Ni1 Pd1 (R-3m), (11-20) facet, 4.0 Å film by DFT (PBE) -> net magnetization 0.58 μB per atom